Compound	Space group	Case	Method	Remark	Result
Si dangling bond with mixed Ge/O/Si backbonding near the interface of a HfO2/SiO2 stack on Si0.75Ge0.25(001) pseudomorphic to Si	-	0.6 Å into the Si0.75Ge0.25 from interface 1, the upper (001) face of Si0.75Ge0.25 against SiO2, total charge +1, reaction: Si-H + H on an anion → bare Si + H2	HSE	one path at one site in one model; this method missed its lab check	E_saddle w.r.t. isolated dangling bond (q = 0) + H2(g) + hole at the Si0.75Ge0.25 VB edge 0.06 eV; FS energy vs. bare neutral DB, H2(g) and a hole at the Si0.75Ge0.25 VB edge -0.18 eV
a free-standing (-111) film of 5 cation layers cut from monoclinic (P21/c) Hf0.5Zr0.5O2	-	Hf and Zr in alternate planes, with 1 HF taken up on each face per 44 Å² cell	r2SCAN on r2SCAN+rVV10 geometries	not checked against measurements; sensitive to the arrangement of H	absolute difference in E_vac between the top and bottom surfaces 0.08 eV
rutile GeO2	-	P_Ge	HSE	-	nearest-neighbour P–O distance, charge state +1 1.72 angstrom; magnitude of the P displacement from its lattice site for defect charge +1 0.00 angstrom
ZB GaAs	-	Sb_Ga, defect charge +2, concentration 1e20 cm⁻³, carrier-phonon scattering not included	HSE06 (partly with r2SCAN force constants) + T-matrix and Boltzmann transport	the same calculation in r2SCAN missed its lab check on dopants that give free carriers; the defect's scattering is probably a little low; the change in the bonds probably reaches beyond the atoms calculated; from a small supercell, whose images affect the defect strongly	LTC at room temperature with the defect modelled solely by changes in interatomic force constants 39.6 W m⁻¹ K⁻¹
gas-phase dissociation n-C3F7I⁻ → n-C3F7⁻ + I	-	parent molecule: heptafluoro-1-iodopropane	ωB97M-V//ωB97X-D3(BJ)	not checked against measurements	ΔE_diss(0 K) 1.56 eV
the transition state of the gas-phase oxidative addition Ru(CO)3 + CH4 → RuH(CH3)(CO)3	-	singlet path	ωB97X-D3(BJ)	-	bond-breaking C···H distance 1.57 angstrom; bond order (Mayer) of the C–H bond undergoing cleavage 0.33; forming Ru–C bond length 2.17 angstrom; Mayer bond order (MBO) of the Ru–C bond being formed 0.59; forming Ru–H bond length 1.59 angstrom; Mayer bond order (MBO) of the Ru–H bond being formed 0.67
ZnInGaO4	No. 160	Si_Ga, ordered approximant, net defect charge +1 e, 1×10²⁶ defects/m³, e-ph scattering omitted	HSE06 (partly with r2SCAN force constants) + T-matrix and Boltzmann transport	the same calculation in r2SCAN missed its lab check on dopants that give free carriers; the defect's scattering is probably a little low; the real, disordered material conducts heat much less well	mode-averaged phonon-defect scattering rate at 0.5 THz with only the interatomic force constants (IFCs) perturbed 0.0028 ns⁻¹; mode-averaged phonon-defect scattering rate at 1 THz with only the interatomic force constants (IFCs) perturbed 0.040 ns⁻¹; mode-averaged phonon-defect scattering rate at 1.5 THz with only the interatomic force constants (IFCs) perturbed 0.19 ns⁻¹; mode-averaged phonon-defect scattering rate at 2 THz with only the interatomic force constants (IFCs) perturbed 0.79 ns⁻¹; mode-averaged phonon-defect scattering rate at 3 THz with only the interatomic force constants (IFCs) perturbed 24 ns⁻¹; mode-averaged phonon-defect scattering rate at 4 THz with only the interatomic force constants (IFCs) perturbed 9.6 ns⁻¹
a-SiO2 with an OH site density of 4.1 sites/nm²	-	H2 adsorbed on a full inhibitor layer of acetic acid (bound by AcOH + OH* → C2H3O2* + H2O; 3.4 per nm²), 1.45 nm² periodic slab model	r2SCAN+rVV10	one patch of a glass that a learned potential made; the slab has a lower form	nearest-neighbour distance from the molecule's H to surface O 2.68 angstrom; net charge of the adsorbed molecule by Bader charge analysis 0.00 e